Simulation summary

crystal, space group, system, theory, remark, result
ZrSnSe₄, "P2₁/m, no. 11", "nanosheet, 1 layer", rVV10, -, hole mass (harmonic mean over directions) 0.282 m_e
CdHg₅Te₆, "P31m, no. 157", -, CAM-B3LYP, -, computed band gap 2.4 eV
MgRhCu₂, "P4/mmm, no. 123", "neutral Cu-site vacancy (VCu), 32-atom cell, from the pure elements", r²SCAN+SOC, doubtful: it includes the strain energy of another functional's geometry, defect formation energy 1.3 eV
YCu₂Al₃, "P6/mmm, no. 191", -, PBEsol, -, density of states within about 0.4 eV of the Fermi level 0.278 states/eV per atom